According to LC-ωPBE-D3(BJ)/SMD//B3LYP-D4, aqueous Ti-O scission with F⁻ as the etching species (Ti(OH)<sub>2</sub>F-OTi(OH)<sub>3</sub> cluster for TiO<sub>2</sub>) (with 3 extra explicit water molecules and 1 M etchant, route where the new group first attaches to the metal) (remark: this method missed its lab check; includes the metal's uptake of water; the metal may hold too few waters; forms with a further bridge, which can be much lower, were left out) has a ΔG of the product complex vs. separated reactants (25 °C) of 0.8 kJ/mol.
At the rev-vdW-DF2 level, solid Mn(C17H29)(C13H23) (C17H29 has SMILES CC(C)(C)c1cc(C(C)(C)C)[c-](C(C)(C)C)c1, C13H23 has SMILES C=C(C=C([CH2-])C(C)(C)C)C(C)(C)C) (molecular solid crystallizing in P21/c, primitive cell containing 4 formula units) shows a volumetric mass density of 1.144 g/cm^3 and a length of the crystallographic unique axis of 9.649 Å.
At the rev-vdW-DF2 level, the reaction Ti(N(CH3)2)2Cl* → Ti(N(CH3)2)Cl* + N(CH3)2* on Si/Ti-terminated Ti5Si3(0001) (remark: the program warned about an electronic state) shows a stretched Ti-N bond length in the TS geometry (bond breaking) of 3.46 Å, an imaginary frequency of the transition state (magnitude, rigid slab) of 28 cm⁻¹, a q<sub>ads</sub>(TS), net Bader charge of -0.54 e and a zero-point energy contribution to the forward activation barrier of -0.04 eV.
According to HISS, gallium incorporated on the aluminum sublattice paired with a vacant nitrogen site in AlN (net magnetization 1 μB (q = 0), 0 μB (q = -1), metastable geometry for q = 0) has a generalised configuration coordinate offset ΔQ between the 0 and -1 charge states of 1.58 amu^½ Å and a ΔR<sub>max</sub> between charge states 0 and -1 of 0.12 Å.
At the HSE06 + one-dimensional multiphonon theory level, phosphorus incorporated on the oxygen sublattice in monoclinic Ga<sub>2</sub>O<sub>3</sub> (O site surrounded by 3 Ga atoms averaging 1.91 Å away, m<sub>tot</sub>(q = +2) = 1 μB, m<sub>tot</sub>(q = +1) = 0 μB, q = +1 not in its ground-state configuration) (remark: one charge is never the lowest (negative U); other routes probably dominate; such values missed their lab check badly, and real capture can be far faster) shows an electron-capture cross section of the +2 charge state at room temperature, direct multiphonon process of 1.2e-16 cm², an electron-capture cross section of the +2 charge state at 150 K, direct multiphonon process of 7e-17 cm², an electron-capture cross section of the +2 charge state at 450 K, direct multiphonon process of 2.2e-16 cm², an electron capture coefficient C<sub>n</sub> at room temperature by direct multiphonon capture, initial charge state +2 of 2.7e-09 cm³/s and an activation energy of the electron capture cross-section near 300 K, charge state +2 of 0.03 eV.
According to r2SCAN+rVV10, a zero-bias MIM junction of FE Hf<sub>0.5</sub>Zr<sub>0.5</sub>O<sub>2</sub>(111) (Pca2_1) with Ru(0001) on both sides (6 cation planes thick, ordered alloy, hcp Ru strained to fit the film, abrupt single-domain model, polarization counted from cubic fluorite, with Zn in place of all the outermost cations and 1 O removed for each outermost cation at its top interface, polarized toward the top interface) (remark: the same calculation in HSE06 missed its lab check) has an electron Schottky barrier height with polarization pointing away from the interface of 1.85 eV, a conduction-band offset from the electrode Fermi level (P toward the interface) of 2.61 eV, a p-type Schottky barrier with polarisation pointing away from the interface of 2.73 eV and a hole Schottky barrier height with polarization pointing toward the interface of 1.97 eV.
According to harmonic transition-state theory on rev-vdW-DF2, the decomposition of CH<sub>3</sub>OH* to CH<sub>3</sub>O* + H* over Ru(0001) in the presence of coadsorbed cyclopentadienyl (Cp) at 1.3 nm⁻² (1.59 nm² surface supercell) (remark: this method missed its lab check on clean surfaces' barriers) has a log₁₀ of the forward rate constant k<sub>f</sub> (s⁻¹) at 200 °C of 8.5, a log₁₀ of the forward rate constant k<sub>f</sub> (s⁻¹) at 300 °C of 9.3, a log₁₀ of the forward rate constant k<sub>f</sub> (s⁻¹) at 400 °C of 9.8 and a log10 k<sub>b</sub> (s⁻¹ per site, unit coverages) at 300 °C of 3.1.
According to RPBE on r2SCAN geometries, vacancy-mediated migration of zirconium in HfN [Fm-3m, #225] (on the Hf sublattice, in a pair with one Hf vacancy) (remark: not checked against measurements; activation energies built on it missed their lab check) has a barrier to long-range 3D migration of 4.43 eV and a peak energy of the highest impurity–vacancy exchange step, measured from the most strongly bound impurity–vacancy pair of 4.43 eV.
According to r2SCAN with half a core hole, an O atom (neighbours Ga at 1.95 Å (which has 4 O), Zn at 2.07 Å (3 O), Zn at 2.09 Å (5 O), In at 2.11 Å (4 O); 2.42 Å from the defect) at an O vacancy (charge 0; the missing O was bonded to 1 In, 1 Ga and 1 Zn; nearest metals Ga at 1.6 Å, Zn at 1.8 Å, In at 2.5 Å, Zn at 3.2 Å and Ga at 3.3 Å) in amorphous phase of In-Ga-Zn-O with 1:2:1 cation stoichiometry (broadening of 1 eV, energy axis shifted so the ZnO peak matches experiment) (remark: not checked against measurements; a learned potential made the glass) has a peak absorption cross section at the oxygen K edge (1st peak out of 4) of 0.48 Mb, a σ<sub>peak</sub> (O K-edge, 2nd of 4 peaks) of 1.42 Mb, a peak absorption cross section σ<sub>peak</sub> at the oxygen K edge (3rd peak out of 4) of 0.64 Mb and an oxygen K-edge X-ray absorption cross section at peak 4 of 4 of 0.49 Mb.
At the B2GP-PLYP-D3(BJ)//ωB97X-D3(BJ) level, the gas-phase dissociation Zr(NHtBu)(OMe)3 → Zr(OMe)3 + NHtBu (remark: not checked against measurements) shows a bond dissociation energy at 0 K of 4.08 eV.
According to HISS, a vacant oxygen site paired with hydrogen at an interstitial site in monoclinic HfO<sub>2</sub> [P2<sub>1</sub>/c, #14] (O site surrounded by 4 Hf atoms averaging 2.20 Å away, m<sub>tot</sub>(q = 0) = 1 μB, m<sub>tot</sub>(q = -1) = 0 μB, q = 0 not in its ground-state configuration) (remark: one charge is never the lowest (negative U); one vibration describes it poorly; such barriers missed their lab check, and real ones can be far lower) has a classical barrier to electron trapping by the defect in charge state 0, from configuration-coordinate curves of 0.04 eV and a Marcus activation energy for electron capture by the defect in charge state 0 of 0.03 eV.
At the HSE06 at r2SCAN's lattice level, germanium incorporated on the gallium sublattice paired with phosphorus incorporated on the nitrogen sublattice in GaN (charge +1, Cs symmetry, local vibrational mode: the 2nd highest of 3, in a phonon gap) (remark: its lab check passed, but had no case like this) shows an ω<sub>harm</sub> of 468 cm⁻¹.